Computed values

crystal; system; functional; remark; Ea from the adsorbed state [eV]; saddle-point energy relative to the isolated reactants [eV]
amorphous SiO2 with 4.1×10¹⁴ OH/cm²; reaction O-H* + Si(OH)(OtBu)3 → O-Si(OtBu)3* + H2O (Si(OH)(OtBu)3 = tris(tert-butoxy)(hydroxy)silane), simulation cell cross-section 1.45 nm²; HSE06-D3(BJ)//r2SCAN+rVV10; "r2SCAN+rVV10 missed its lab check on barriers; one patch of a glass that a learned potential made; the slab has a lower form"; 1.74; 0.11